Calculated properties

* the gas-phase dissociative ionization e⁻ + Cl2O → ClO + Cl⁺ + 2 e⁻: CCSD(T)//ωB97X-D3(BJ) (remark: not checked against measurements) thermochemical threshold energy at 0 K 14.33 eV
* gas-phase dipolar dissociation e⁻ + B(OH2) → H2O⁺ + B⁻ + e⁻: B2GP-PLYP-D3(BJ)//ωB97X-D3(BJ) (remark: not checked against measurements; the neutral has a lower form) thermochemical threshold energy at 0 K 12.43 eV
* dissociative ionization of gaseous Mg(SH) to Mg + SH⁺ + 2 e⁻ by electron impact: ωB97M-V//ωB97X-D3(BJ) (remark: not checked against measurements) thermochemical threshold energy at 0 K 12.21 eV
* reaction AlH3(g) + e⁻ → AlH2⁺(g) + H⁻(g) + e⁻: r2SCAN-D4//ωB97X-D3(BJ) (remark: not checked against measurements) thermochemical threshold energy at 0 K 10.02 eV
* gas-phase dissociative electron attachment e⁻ + ZnEt(nBu) → Zn(nBu) + C2H5⁻: PBE0-D3(BJ)//ωB97X-D3(BJ) (remark: not checked against measurements) thermochemical threshold energy at 0 K 3.09 eV
* dissociation of an isolated InClI molecule into InI and Cl⁻ upon capture of a free electron: B2GP-PLYP-D3(BJ)//ωB97X-D3(BJ) (remark: not checked against measurements) thermochemical threshold energy at 0 K -1.59 eV
* gas-phase ion-pair formation e⁻ + NiH(dmap) → Ni(dmap)⁺ + H⁻ + e⁻, dmap: 1-dimethylamino-2-propoxo: PBE0-D3(BJ)//ωB97X-D3(BJ) (remark: not checked against measurements) thermochemical threshold energy at 0 K 8.49 eV
* gas-phase dissociative electron attachment e⁻ + Ru(CO)4(PMe3) → Ru(CO)3(PMe3)⁻ + CO: ωB97M-V//ωB97X-D3(BJ) (remark: not checked against measurements) thermochemical threshold energy at 0 K 0.32 eV
* gas-phase electron-impact dissociative ionization TaO(OH) + e⁻ → O⁺ + Ta(OH) + 2e⁻: CCSD(T)//ωB97X-D3(BJ) (remark: not checked against measurements; spin-contaminated) thermochemical threshold energy at 0 K 21.68 eV
* gas-phase electron-impact dissociative ionization RuI(CO)4 + e⁻ → I⁺ + Ru(CO)4 + 2e⁻: ωB97M-V//ωB97X-D3(BJ) (remark: not checked against measurements; includes a large, rough spin-orbit shift) thermochemical threshold energy at 0 K 12.27 eV
* gas-phase dissociative electron attachment e⁻ + LaCl2(OMe) → LaCl2⁻ + OCH3: ωB97M-V//ωB97X-D3(BJ) (remark: not checked against measurements) thermochemical threshold energy at 0 K 3.75 eV
* gas-phase ion-pair formation e⁻ + Ta(SiMe3)Cl4 → TaCl4⁻ + SiMe3⁺ + e⁻: B2GP-PLYP-D3(BJ)//ωB97X-D3(BJ) (remark: not checked against measurements; a ground state's spin is unsure) thermochemical threshold energy at 0 K 6.71 eV
* formation of a rearranged WH5⁺ ion via e⁻ + WH6 → WH5⁺ + H + 2e⁻ in the gas phase: CCSD(T)//ωB97X-D3(BJ) (remark: not checked against measurements) thermochemical threshold energy at 0 K 11.30 eV
* dissociation of an isolated SiH3Cl molecule into SiH2Cl and H⁻ upon capture of a free electron: r2SCAN-D4//ωB97X-D3(BJ) (remark: not checked against measurements) thermochemical threshold energy at 0 K 3.01 eV
* the gas-phase dissociative ionization e⁻ + RuO2I → RuO2 + I⁺ + 2 e⁻: PBE0-D3(BJ)//ωB97X-D3(BJ) (remark: not checked against measurements; includes a large, rough spin-orbit shift) thermochemical threshold energy at 0 K 12.72 eV
* the gas-phase ion-pair formation e⁻ + Ni(OMe) → Ni⁺ + OCH3⁻ + e⁻: PBE0-D3(BJ)//ωB97X-D3(BJ) (remark: not checked against measurements; the double hybrid and the other functionals disagree) thermochemical threshold energy at 0 K 9.01 eV
* the gas-phase ion-pair formation e⁻ + In(O)H → InO⁺ (as loosely held pieces) + H⁻ + e⁻: CCSD(T)//ωB97X-D3(BJ) (remark: not checked against measurements) thermochemical threshold energy at 0 K 10.71 eV
* gas-phase dipolar dissociation e⁻ + CH2FCHF2 → CHF2⁻ + CH2F⁺ + e⁻, parent molecule: 1,1,2-trifluoroethane: ωB97M-V//ωB97X-D3(BJ) (remark: not checked against measurements) thermochemical threshold energy at 0 K 12.20 eV
* gas-phase dissociative ionization e⁻ + ZnMe → Zn⁺ + CH3 + 2 e⁻: CCSD(T)//ωB97X-D3(BJ) (remark: not checked against measurements) thermochemical threshold energy at 0 K 10.04 eV
* gas-phase electron-impact dissociative ionization TaI5 + e⁻ → I⁺ + TaI4 + 2e⁻: PBE0-D3(BJ)//ωB97X-D3(BJ) (remark: not checked against measurements; includes a large, rough spin-orbit shift) thermochemical threshold energy at 0 K 12.38 eV
* the gas-phase dissociative electron attachment e⁻ + Mo(NtBu)Br → MoBr⁻ + NtBu: PBE0-D3(BJ)//ωB97X-D3(BJ) (remark: not checked against measurements) thermochemical threshold energy at 0 K 3.17 eV
* the gas-phase ion-pair formation e⁻ + Rh(MeCp)(C4H6) → Rh(C4H6)⁺ + MeCp⁻ + e⁻, ligand: butadiene: r2SCAN-D4//ωB97X-D3(BJ) (remark: not checked against measurements) thermochemical threshold energy at 0 K 9.02 eV
* gas-phase ion-pair formation e⁻ + BCl2(OSiMe3) → BCl2⁺ + OSiMe3⁻ + e⁻: B2GP-PLYP-D3(BJ)//ωB97X-D3(BJ) (remark: not checked against measurements) thermochemical threshold energy at 0 K 10.87 eV
* gas-phase dissociative electron attachment e⁻ + Sn(OH)(dmap) → Sn(OH)⁻ + dmap, dmap: 1-dimethylamino-2-propoxo: ωB97M-V//ωB97X-D3(BJ) (remark: not checked against measurements) thermochemical threshold energy at 0 K 3.39 eV
* gas-phase dissociative electron attachment e⁻ + SeCl(SMe) → SeCl + SMe⁻: r2SCAN-D4//ωB97X-D3(BJ) (remark: not checked against measurements) thermochemical threshold energy at 0 K 0.76 eV
* the gas-phase dissociative ionization e⁻ + MoBr(CO)2 → MoBr(CO) + CO⁺ + 2 e⁻: ωB97M-V//ωB97X-D3(BJ) (remark: not checked against measurements; a ground state's spin is unsure) thermochemical threshold energy at 0 K 15.38 eV
* gas-phase dissociative electron attachment e⁻ + NbCl4(SMe) → NbCl4 + SMe⁻: r2SCAN-D4//ωB97X-D3(BJ) (remark: not checked against measurements) thermochemical threshold energy at 0 K 0.51 eV
* the gas-phase dissociative electron attachment e⁻ + GaHEt2 → GaHEt⁻ + C2H5: r2SCAN-D4//ωB97X-D3(BJ) (remark: not checked against measurements) thermochemical threshold energy at 0 K 1.73 eV
* reaction MoF(OH)(g) + e⁻ → Mo(OH)⁺(g) + F⁻(g) + e⁻: CCSD(T)//ωB97X-D3(BJ) (remark: not checked against measurements) thermochemical threshold energy at 0 K 9.65 eV
* the gas-phase dissociative ionization e⁻ + PtOBr → PtO + Br⁺ + 2 e⁻: B2GP-PLYP-D3(BJ)//ωB97X-D3(BJ) (remark: not checked against measurements; a ground state's spin is unsure) thermochemical threshold energy at 0 K 14.28 eV
* the gas-phase dissociative ionization e⁻ + GaF2(OH) → GaF(OH)⁺ + F + 2 e⁻: B2GP-PLYP-D3(BJ)//ωB97X-D3(BJ) (remark: not checked against measurements) thermochemical threshold energy at 0 K 13.69 eV
* gas-phase electron-impact dissociative ionization e + CF2ClI → CFClI⁺ + F + 2e: CCSD(T)//ωB97X-D3(BJ) thermochemical threshold energy at 0 K 12.67 eV